First-principles data

Task: estimate the scalar-relativistic r²SCAN result for a neutral Ti atom interacting with a neutral Cs atom in vacuum (lowest-lying state found, classical elastic scattering, repulsive part of the interaction, vs. relative kinetic energy) (remark: not checked against measurements).
Answer: diffusion cross-section Q⁽¹⁾ at E = 100 eV 4.89 Å², diffusion cross-section Q⁽¹⁾ at E = 300 eV 2.95 Å², diffusion cross-section Q⁽¹⁾ at E = 1000 eV 1.49 Å² and diffusion cross-section Q⁽¹⁾ at E = 3000 eV 0.765 Å²

Q: What does scalar-relativistic MP2 give for a neutral Ga atom interacting with a neutral Mo atom in vacuum (lowest-lying state found, classical elastic scattering, repulsive part of the interaction, vs. relative kinetic energy) (remark: not checked against measurements)?
A: The diffusion cross-section Q⁽¹⁾ at E = 100 eV is 4.23 Å², the diffusion cross-section Q⁽¹⁾ at E = 300 eV is 2.63 Å² and the diffusion cross-section Q⁽¹⁾ at E = 1000 eV is 1.43 Å².

Task: estimate the scalar-relativistic CCSD(T) result for an isolated pair of neutral N and Ca atoms (lowest electronic state found, classical scattering by the repulsive part of the potential, by centre-of-mass energy) (remark: not checked against measurements; less sure, as one determinant describes the pair poorly).
Answer: diffusion cross-section Q⁽¹⁾ at E = 100 eV 2.02 Å²

Task: estimate the scalar-relativistic PBE0 result for an isolated pair of neutral Pd and Cd atoms (lowest electronic state found, classical scattering by the repulsive part of the potential, by centre-of-mass energy) (remark: not checked against measurements).
Answer: diffusion cross-section Q⁽¹⁾ at E = 100 eV 5.26 Å², diffusion cross-section Q⁽¹⁾ at E = 300 eV 3.37 Å², diffusion cross-section Q⁽¹⁾ at E = 1000 eV 1.88 Å² and diffusion cross-section Q⁽¹⁾ at E = 3000 eV 1.04 Å²

Q: What does scalar-relativistic ωB97M-V give for a neutral Sc atom interacting with a neutral Pd atom in vacuum (lowest-lying state found, classical elastic scattering, repulsive part of the interaction, vs. relative kinetic energy) (remark: not checked against measurements)?
A: The diffusion cross-section Q⁽¹⁾ at E = 100 eV is 3.82 Å², the diffusion cross-section Q⁽¹⁾ at E = 300 eV is 2.42 Å², the diffusion cross-section Q⁽¹⁾ at E = 1000 eV is 1.35 Å² and the diffusion cross-section Q⁽¹⁾ at E = 3000 eV is 0.688 Å².

Task: estimate the scalar-relativistic CCSD(T) result for a neutral B atom interacting with a neutral P atom in vacuum (lowest-lying state found, classical elastic scattering, repulsive part of the interaction, vs. relative kinetic energy) (remark: not checked against measurements).
Answer: diffusion cross-section Q⁽¹⁾ at E = 100 eV 1.78 Å², diffusion cross-section Q⁽¹⁾ at E = 300 eV 0.860 Å² and diffusion cross-section Q⁽¹⁾ at E = 1000 eV 0.349 Å²

Q: What does scalar-relativistic CCSD(T) give for a neutral Al atom interacting with a neutral Ag atom in vacuum (lowest-lying state found, classical elastic scattering, repulsive part of the interaction, vs. relative kinetic energy) (remark: not checked against measurements)?
A: The diffusion cross-section Q⁽¹⁾ at E = 100 eV is 3.66 Å², the diffusion cross-section Q⁽¹⁾ at E = 300 eV is 2.25 Å², the diffusion cross-section Q⁽¹⁾ at E = 1000 eV is 1.12 Å² and the diffusion cross-section Q⁽¹⁾ at E = 3000 eV is 0.536 Å².

Q: What does scalar-relativistic Hartree-Fock give for a neutral Be atom interacting with a neutral Rb atom in vacuum (lowest-lying state found, classical elastic scattering, repulsive part of the interaction, vs. relative kinetic energy) (remark: not checked against measurements)?
A: The diffusion cross-section Q⁽¹⁾ at E = 100 eV is 2.49 Å², the diffusion cross-section Q⁽¹⁾ at E = 300 eV is 1.22 Å², the diffusion cross-section Q⁽¹⁾ at E = 1000 eV is 0.509 Å² and the diffusion cross-section Q⁽¹⁾ at E = 3000 eV is 0.193 Å².

Task: estimate the scalar-relativistic LDA result for an isolated pair of neutral Pd and Au atoms (lowest electronic state found, classical scattering by the repulsive part of the potential, by centre-of-mass energy) (remark: not checked against measurements).
Answer: diffusion cross-section Q⁽¹⁾ at E = 100 eV 5.39 Å², diffusion cross-section Q⁽¹⁾ at E = 300 eV 3.55 Å², diffusion cross-section Q⁽¹⁾ at E = 1000 eV 2.07 Å² and diffusion cross-section Q⁽¹⁾ at E = 3000 eV 1.18 Å²

Task: estimate the scalar-relativistic Hartree-Fock result for a neutral Li atom interacting with a neutral Mn atom in vacuum (lowest-lying state found, classical elastic scattering, repulsive part of the interaction, vs. relative kinetic energy) (remark: not checked against measurements).
Answer: diffusion cross-section Q⁽¹⁾ at E = 100 eV 1.57 Å², diffusion cross-section Q⁽¹⁾ at E = 300 eV 0.749 Å², diffusion cross-section Q⁽¹⁾ at E = 1000 eV 0.299 Å² and diffusion cross-section Q⁽¹⁾ at E = 3000 eV 0.111 Å²

Q: What does scalar-relativistic LDA give for a neutral F atom interacting with a neutral Pb atom in vacuum (lowest-lying state found, classical elastic scattering, repulsive part of the interaction, vs. relative kinetic energy) (remark: not checked against measurements)?
A: The diffusion cross-section Q⁽¹⁾ at E = 100 eV is 3.46 Å², the diffusion cross-section Q⁽¹⁾ at E = 300 eV is 2.12 Å², the diffusion cross-section Q⁽¹⁾ at E = 1000 eV is 1.09 Å² and the diffusion cross-section Q⁽¹⁾ at E = 3000 eV is 0.533 Å².

Task: estimate the scalar-relativistic Hartree-Fock result for a neutral F atom interacting with a neutral Zr atom in vacuum (lowest-lying state found, classical elastic scattering, repulsive part of the interaction, vs. relative kinetic energy) (remark: not checked against measurements).
Answer: diffusion cross-section Q⁽¹⁾ at E = 100 eV 2.73 Å², diffusion cross-section Q⁽¹⁾ at E = 300 eV 1.66 Å², diffusion cross-section Q⁽¹⁾ at E = 1000 eV 0.844 Å² and diffusion cross-section Q⁽¹⁾ at E = 3000 eV 0.380 Å²